Si0.5Ge0.5(100) surface with OH bound to the Si atom and H to the Ge atom of each dimer, on alternating sides of the row, F atom (bonded to Si of the surface) of reacted NF3 (split into F2N (on Ge) and F (on Si)), surface coverage 0.82 nm⁻² by HSE06 ΔSCF on r²SCAN+rVV10 geometries (remark: one random arrangement of the alloy; other products may be lower) -> F 1s core ionization energy (relative to the vacuum level of the surface with no adsorbate, calibrated using one experimental peak) 690.01 eV